RuCuO3 [P-1], compare: mixture by BEEF-vdW -> energy of formation ΔEf at the BEEF-vdW level -0.775 eV/atom, BEEF-vdW ensemble standard deviation of the formation energy 0.228 eV/atom, uncertainty in the energy above the competing-phase mixture 32 meV per atom, share of ensemble functionals that energetically favor it over the mixture of competing phases 7 %
NiNb3Si2 [Pnma], compare: mixture by BEEF-vdW -> energy of formation ΔEf at the BEEF-vdW level -0.665 eV/atom, BEEF-vdW ensemble standard deviation of the formation energy 0.138 eV/atom, uncertainty in the energy above the competing-phase mixture 12 meV per atom, share of ensemble functionals that energetically favor it over the mixture of competing phases 41 %
Al4CaAs4S [P3m1], compare: mixture by BEEF-vdW -> energy of formation ΔEf at the BEEF-vdW level -0.797 eV/atom, BEEF-vdW ensemble standard deviation of the formation energy 0.222 eV/atom, uncertainty in the energy above the competing-phase mixture 8 meV per atom, share of ensemble functionals that energetically favor it over the mixture of competing phases 0.00 %
Mg3SiPN5 [Pna2_1], compare: mixture by BEEF-vdW -> energy of formation ΔEf at the BEEF-vdW level -0.989 eV/atom, BEEF-vdW ensemble standard deviation of the formation energy 0.210 eV/atom, uncertainty in the energy above the competing-phase mixture 2 meV per atom, share of ensemble functionals that energetically favor it over the mixture of competing phases 3 %
Ta2ZrC2 [R-3m], compare: mixture by BEEF-vdW -> energy of formation ΔEf at the BEEF-vdW level -0.710 eV/atom, BEEF-vdW ensemble standard deviation of the formation energy 0.157 eV/atom, uncertainty in the energy above the competing-phase mixture 11 meV per atom, share of ensemble functionals that energetically favor it over the mixture of competing phases 79 %
Y2Ca3Sb4 [Pc], compare: mixture by BEEF-vdW -> energy of formation ΔEf at the BEEF-vdW level -1.079 eV/atom, BEEF-vdW ensemble standard deviation of the formation energy 0.178 eV/atom, uncertainty in the energy above the competing-phase mixture 18 meV per atom, share of ensemble functionals that energetically favor it over the mixture of competing phases 27 %
BiFe [P6_3/mmc], compare: elements by BEEF-vdW -> energy of formation ΔEf at the BEEF-vdW level 0.390 eV/atom, BEEF-vdW ensemble standard deviation of the formation energy 0.144 eV/atom
Fe2AsSe3 [Pm], compare: mixture by BEEF-vdW -> energy of formation ΔEf at the BEEF-vdW level -0.215 eV/atom, BEEF-vdW ensemble standard deviation of the formation energy 0.115 eV/atom, uncertainty in the energy above the competing-phase mixture 110 meV per atom, share of ensemble functionals that energetically favor it over the mixture of competing phases 41 %